ScGe2TaS6 in Fm-3m; PET-OMAD-S (machine-learned potential); lowest optical phonon at the zone centre (negative if imaginary): -200.2 cm⁻¹
BiLiO2 in P-6m2; SevenNet-0+D3(BJ) (machine-learned potential); lowest optical phonon at the zone centre (negative if imaginary): -58.65 cm⁻¹
GaAlAs2 in P3m1, -2% biaxial strain in the (0001) plane; SevenNet-0+D3(BJ) (machine-learned potential); lowest optical phonon at the zone centre (negative if imaginary): 71.10 cm⁻¹
CuAl2 in P-3m1, uniaxial strain ∥ [1-100]: +1.5%, transverse dimensions constant; PET-MAD-S 1.6 (machine-learned potential); lowest optical phonon at the zone centre (negative if imaginary): 153.6 cm⁻¹